DFT results

## ordered CoSi0.5Ge0.5 in No. 123, under uniaxial strain of +2% in the [110] direction
PBEsol results
calculated band gap: 0.0 eV

## ordered W0.5Mo0.5Se2 in No. 11, under uniaxial strain of +2.4% in the [100] direction
SevenNet-l3i5+D3(BJ) (machine-learned potential) results
volume: 20 Å³ per atom

## fluorite-type CoSi2, +1.2% (001) biaxial strain
PBE results
remark: without LO-TO splitting
highest zone-center phonon: 337 cm⁻¹

## La3Ga2Al2Cl in No. 8, under uniaxial strain of +0.8% in the [010] direction
RPBE results
calculated band gap: 0.0 eV

## ordered Sc0.5In0.5N in No. 166
vdW-DF-cx results
elastic constant C33: 347.3 GPa
elastic constant C44: 86.74 GPa
Poisson's ratio (Hill average): 0.257
longitudinal speed of sound in a polycrystal: 7.219 km/s
transverse speed of sound in a polycrystal: 4.127 km/s
elastic Debye temperature: 594.6 K

## TaAlN2 in No. 174
TPSS results
remark: doubtful: it includes the strain energy of another functional's geometry
formation energy: -0.8 eV per atom

## ordered In0.75Ga0.25P in No. 115, +1.6% (001) biaxial strain
PBE results
lattice constant a: 4.194 Å
lattice constant c: 11.54 Å
density: 4.403 g/cm³
mean distance to the nearest neighbour: 2.530 Å
shortest distance from P to its first shell of neighbours: 2.454 Å
longest distance from P to its first shell of neighbours: 2.580 Å

## BaCaTi2O6 in No. 187
MACE-MPA-0 (machine-learned potential) results
remark: without LO-TO splitting
highest zone-center phonon: 687 cm⁻¹

## β-quartz SiO2, +3% (10-10) biaxial strain
PBE results
mean in-plane stress, positive in tension: 6.163 GPa

## PdCoOSe in No. 160, under uniaxial strain of +0.75% in the [0001] direction
PBEsol results
calculated band gap: 0.0 eV

## Al3P2As in No. 44, +0.8% (001) biaxial strain
LDA results
remark: without LO-TO splitting
highest zone-center phonon: 433 cm⁻¹

## ordered GeS0.5Te0.5 in No. 8, +2% (001) biaxial strain
GW (G0W0 from PBE) results
calculated smallest direct gap: 0.840 eV

## ordered Ta0.5Nb0.5N in No. 5
PBE results
density: 11.46 g/cm³
mean distance to the nearest neighbour: 2.229 Å
lattice constant a: 5.913 Å
lattice constant b: 10.24 Å
lattice constant c: 6.494 Å
β of the conventional cell: 117.1 °

## AgCu2Al in No. 44
EAM (force field) results
remark: without LO-TO splitting
highest zone-center phonon: 275 cm⁻¹

## ScInO3 in No. 148, -1% (0001) biaxial strain
PBEsol results
calculated band gap: 3.0 eV

## ordered HfS1.75Se0.25 in No. 156
HSE06@PBE results
calculated band gap: 1.6 eV

## Pd3AlPb2Br2 in No. 44
LDA results
density of states within about 0.2 eV of the Fermi level: 0.351 states/eV per atom

## ordered NbW0.75Mo0.25 in No. 6, -3% (001) biaxial strain
optB88-vdW results
density of states within about 0.2 eV of the Fermi level: 0.566 states/eV per atom

## In2SbBi in No. 99, +2.25% (001) biaxial strain
PBE+D3(BJ) results
energy relative to the unstrained cell: 5.792 meV/atom
mean in-plane stress, positive in tension: 1.477 GPa

## MnAgP in P-62m, on the lattice of MnNiP
PBE results
density of states within about 0.2 eV of the Fermi level: 0.584 states/eV per atom
spin polarisation near the Fermi level: -52.55 %
largest spin moment on one atom: 1.460 μB

## ordered CdS0.8Se0.2 in No. 44, under uniaxial strain of +2.4% in the [001] direction
PBEsol results
calculated smallest direct gap: 0.749 eV

## W4Mo3N7 in No. 187, P-6m2 chemical order, 14% hetero-pairs
PBE results
remark: doubtful: it includes the strain energy of another functional's geometry
energy relative to the P-6m2 order with 21% unlike pairs: 4.535 meV/atom

## Mg3Zn2CdS3Se3 in No. 157
PBEsol results
volume: 23 Å³ per atom

## Fe3Ni in No. 221, at the lattice parameters of Fe3Pt
PBEsol results
largest spin moment on one atom: 2.624 μB